First-principles data

Q: What does DFT (PBE) give for Pb₂ZrHfO₆ (space group Fm3̄m) (using the Pb₂ZrTiO₆ cell parameters)?
A: The electron band mass is 0.25 m₀.

Task: estimate the DFT (PBEsol) result for MgCdTe₂ (space group P3m1) ((0001) biaxial strain, ε = +0.75%).
Answer: electron band mass 0.11 m₀

Task: estimate the DFT-LDA result for Ga₅P₂As₃ (space group I4̄m2) (under biaxial strain of -2.4% in the (001) plane, other dimensions fixed).
Answer: electron band mass 0.33 m₀

Task: estimate the DFT (PBE) result for CaPbZrTiO₆ (space group Pm) ((010) biaxial strain, ε = +2%) (remark: doubtful).
Answer: electron band mass 1.05 m₀

Q: What does DFT-LDA give for GeHfO₄ (space group Cmmm)?
A: The electron band mass is 0.37 m₀.

Task: estimate the DFT (PBE) result for LuPb2TaO6 (space group R3).
Answer: electron band mass 1.03 m₀

Task: estimate the GLLB-SC result for Tl₂ClI (space group Amm2) (ε_[100] = -1.5%, uniaxial).
Answer: electron band mass 0.38 m₀

Task: estimate the WC result for cubic perovskite BaTiO₃ (ε_[001] = +2%, uniaxial).
Answer: electron band mass 0.56 m₀
Experimentally, BaTiO3 (P4mm) has an electron mass of 6.5 m_e (n-type).

Task: estimate the DFT-LDA result for Sr₃SnTi₂O₉ (space group P4/mmm).
Answer: electron band mass 0.61 m₀

Task: estimate the WC result for La2Ti2O7 (space group Cmc21) (-2.4% uniaxial strain along [010]).
Answer: electron band mass 1.36 m₀

Q: What does r2SCAN meta-GGA give for Cs3ZnBr5 (space group I4/mcm) (-3% biaxial strain in the (001) plane)?
A: The electron band mass is 0.41 m₀.

Task: estimate the GLLB-SC result for BiSbSe₂Te (space group R3m).
Answer: electron band mass 0.15 m₀